DFT results

Within r2SCAN+D4, ZnAl2 (P-3m1) is found to have a formation energy per atom of 0.03 eV/atom. trigonal indium tellurate (#150) was studied in r2SCAN+rVV10, where its compression modulus equals 170 GPa. trigonal Cd2AlSbSe2 (#156) was studied in r2SCAN+rVV10, where its formation energy per atom equals -0.58 eV/atom. Within r2SCAN meta-GGA, the (2 1 0) surface plane of cubic Cd3BeTe4 (#215) is found to have an E_surf of 0.35 J m-2.